{"formula": "La3Pt13B2", "sg": "P6/mmm", "xc": "DFT (r2SCAN)", "ρλ along the worst axis [×10⁻¹⁶ Ω m²]": 26.9}
{"formula": "intermetallic TaNiRhCu", "sg": "#119", "xc": "DFT (r2SCAN)", "ρλ along the worst axis [×10⁻¹⁶ Ω m²]": 15.0}
{"formula": "intermetallic Sr3InGaSn2", "sg": "#44", "xc": "DFT (r2SCAN)", "ρλ along the worst axis [×10⁻¹⁶ Ω m²]": 223}
{"formula": "intermetallic YCoGa4", "sg": "#51", "xc": "DFT (r2SCAN)", "ρλ along the worst axis [×10⁻¹⁶ Ω m²]": 46.2}
{"formula": "Ti6BAs2", "sg": "#189", "xc": "DFT (r2SCAN)", "ρλ along the worst axis [×10⁻¹⁶ Ω m²]": 75.9}
{"formula": "intermetallic Sc6InSn", "sg": "#123", "xc": "DFT (r2SCAN)", "ρλ along the worst axis [×10⁻¹⁶ Ω m²]": 24.7, "transport spin polarization [%]": 28}
{"formula": "intermetallic Y3Pd8Ag", "sg": "#160", "xc": "DFT (r2SCAN)", "ρλ along the worst axis [×10⁻¹⁶ Ω m²]": 20.6}
{"formula": "strontium nickel silicide SrNiSi3", "sg": "#107", "xc": "DFT (r2SCAN)", "ρλ along the worst axis [×10⁻¹⁶ Ω m²]": 21.8}
{"formula": "intermetallic Sc3Ag2Ga3", "sg": "#63", "xc": "DFT (r2SCAN)", "ρλ along the worst axis [×10⁻¹⁶ Ω m²]": 21.0}
{"formula": "intermetallic Hf2MnRu", "sg": "#123", "xc": "DFT (r2SCAN)", "ρλ along the worst axis [×10⁻¹⁶ Ω m²]": 11.9, "transport spin polarization [%]": 9}
{"formula": "intermetallic Sc2ZnGa3", "sg": "#69", "xc": "DFT (r2SCAN)", "ρλ along the worst axis [×10⁻¹⁶ Ω m²]": 15.5}
{"formula": "strontium rhodium aluminum silicide SrRhAl4Si2", "sg": "#123", "xc": "DFT (r2SCAN)", "ρλ along the worst axis [×10⁻¹⁶ Ω m²]": 41.5}
{"formula": "scandium nickel phosphide ScNiP2", "sg": "#129", "xc": "DFT (r2SCAN)", "ρλ along the worst axis [×10⁻¹⁶ Ω m²]": 48.2}
{"formula": "Mn3PdS6", "sg": "R-3", "xc": "DFT (r2SCAN)", "ρλ along the worst axis [×10⁻¹⁶ Ω m²]": 189}
{"formula": "strontium calcium germanide Sr2Ca3Ge4", "sg": "#14", "xc": "DFT (r2SCAN)", "ρλ along the worst axis [×10⁻¹⁶ Ω m²]": 68.2, "transport spin polarization [%]": 1}
{"formula": "intermetallic CoNi2Cu", "sg": "#166", "xc": "DFT (r2SCAN)", "ρλ along the worst axis [×10⁻¹⁶ Ω m²]": 9.81, "transport spin polarization [%]": 40}